Simulation summary

Sc at the Σ11 (332)[1-10] symmetric tilt grain boundary in bcc Mo (one solute atom per 0.93 nm²) was studied in r²SCAN (remark: only its sign was checked against measurements), where its solute-induced change in the work of separation per solute atom in the Rice-Wang model, solute staying where cleavage leaves it (negative = embrittling) equals -0.38 eV and its work of separation with solute minus that without, per area (solute not moved to another surface site after cleavage) equals -0.07 J/m^2. Ni segregated at the Σ3 (112)[1-10] symmetric tilt grain boundary in fcc Al (one solute atom per 0.78 nm²) was studied in r²SCAN (remark: only its sign was checked against measurements; may depend on the cell's size), where its solute-induced change in the work of separation per solute atom in the Rice-Wang model, solute staying where cleavage leaves it (negative = embrittling) equals 1.04 eV and its work of separation with solute minus that without, per area (solute not moved to another surface site after cleavage) equals 0.21 J/m^2. Within PBEsol, Ti at the Σ9 (114)[1-10] symmetric tilt grain boundary in fcc Ir (one solute atom per 1.25 nm²) (remark: only its sign in r2SCAN was checked against measurements; the parted cell's thin grains changed as it relaxed) is found to have a Δ(2γ_int) per solute atom in the Rice-Wang model, solute at its most stable site on either fracture surface (negative = embrittling) of -0.12 eV. Within PBEsol, As at the coincidence interface of Cu(111) with bcc Ta(110) (one solute atom per 0.78 nm², matched at 14:10 surface cells, rotated by 10.2°, Ta strained by 3.1% and -2.7%) (remark: the same calculation in r2SCAN missed its lab check; an idealized interface, with no sites tried inside the Ta; the conductor would break within itself first) is found to have a Rice-Wang change in cleavage work per impurity atom (negative when embrittling), impurity left on the Cu side of the cleaved interface of -0.60 eV.